Simulation summary

hexagonal LiHg₃ (No. 194)
functional: GGA-PBEsol
resistivity at 300 K of a square wire 8 nm wide: 23.7 μΩ cm